With GGA-PBEsol, we obtain for the (101̄0) surface of MgLaCu (space group P6̄2m, no. 189) (d_slab = 6.6 Å) a D(E) averaged from about 0.2 eV below to about 0.2 eV above E_F of 0.963 states/eV per atom.
With v2-sregTM, we obtain for the (110) surface of IrGe₂ (space group Fm3̄m, no. 225) (d_slab = 16.7 Å) a D(E) averaged from about 0.2 eV below to about 0.2 eV above E_F of 0.420 states/eV per atom.
With GGA-PBEsol, we obtain for the (0001) surface of Mg8ScPt6 (space group R-3) (10.8 Å film) a D(E) averaged from about 0.2 eV below to about 0.2 eV above E_F of 0.452 states/eV per atom.
With vdW-DF3-opt2, we obtain for TaNi₂Al₃ (space group P4/mmm, no. 123) a D(E) averaged from about 0.2 eV below to about 0.2 eV above E_F of 0.384 states/eV per atom.